| Crystal | Case | Method | ⁶⁹Ga quadrupole coupling constant [MHz] | Spin density integrated over the atom's Voronoi cell [electrons] |
|---|---|---|---|---|
| α-gallium nitride | arsenic substitutional on nitrogen complexed with an arsenic substitutional on nitrogen, charge +1, spin 1/2, about Cs symmetry, nucleus: Ga with 3 N at 1.92 to 1.93 Å and 1 As at 2.29 Å, 2.29 Å from the atom with the most spin, mean of 2 alike | DD-PBE0 on HSE06 geometries | 18.6 | 0.001 |